Computed values

When an O vacancy near the interface of amorphous Al2O3 on β-Ga2O3(-201) (3.1 Å into the amorphous Al2O3 from interface 1, at a site bonded to 3 Al) is calculated with HSE (remark: one site in one model; one charge is only metastable; this method missed its lab check; includes rebonding), the vertical level above valence band of β-Ga2O3 (charge 0 to +1) is 2.72 eV, the structural relaxation energy after vertical charging, q = 0 to q = +1 is 1.57 eV and the mass-weighted displacement ΔQ between charge states +1 and 0 is 2.8 amu^½ Å.